Computed values

With r²SCAN+D3(BJ), we obtain for monoclinic ordered VHfS2.5Se1.5 [Pm] a total magnetic moment per atom of 0.2 Bohr magnetons per atom.
With r²SCAN+D3(BJ), we obtain for orthorhombic CBr4N2S3 [Pna21] (at 1 GPa) (remark: doubtful) a directional harmonic mean hole mass ⟨1/mh*⟩⁻¹ of 2.547 m0.
With r²SCAN+rVV10, we obtain for cubic Y4NO3 [Pm-3m] a cell volume per atom of 14 Å^3/atom.
Calculations on orthorhombic ordered Cu2ZnSi0.5Ge0.5O2Te2 [Amm2] with r2SCAN yield an enthalpy of formation of -0.6 eV per atom.
With rev-vdW-DF2, we obtain for SnPtO4 [Cmmm] (-1.5% biaxial strain in the (100) plane) a cell volume per atom of 11 Å^3/atom.
Calculations on LaScSi [I4/mmm] with BEEF-vdW yield a cell volume per atom of 25 Å^3/atom.
Calculations on monoclinic C10H2F2O2S2 [C2/c] with r²SCAN+D3(BJ) yield a directional harmonic mean hole mass ⟨1/mh*⟩⁻¹ of 4.585 m0.
Calculations on orthorhombic KLaAs [Imm2] with PBEsol yield a theoretical bandgap of 0.0 eV.
With SevenNet-l3i5 (machine-learned potential), we obtain for tetragonal NbAu4 [I4/mmm] a lowest q = 0 optical phonon frequency ν_opt (minus sign if imaginary) of 41.83 1/cm.
With PBEsol, we obtain for La3Ta2N5O2 [I4/mmm] a theoretical bandgap of 0.4 eV.
Calculations on MgNiN [P4/mmm] with vdW-DF3-opt1 yield a compression modulus of 140 GPa.
Calculations on Fe2AlB2 MAB phase with PBEsol yield a largest Al–ligand distance in the first coordination shell of 2.264 Å.
Calculations on orthorhombic Nb6AgPd3 [Amm2] with MS0 yield an enthalpy of formation of -0.2 eV per atom.
Calculations on monoclinic ordered NbReS3.5Te0.5 [Pm] with rVV10 yield a compression modulus of 53 GPa.
With EV93, we obtain for tetragonal LiAlSnSe4 [I-4] (remark: doubtful) a CBM effective mass of 0.86 m0.
With r2SCAN, we obtain for cubic Sb4SiSe8 [F-43m] a volumetric mass density of 4.984 g/cm^3, a mean NN distance of 2.562 Å, a lattice parameter a of 11.52 Å and an avg. NN distance at the Sb site (9 neighbors) of 3.223 Å.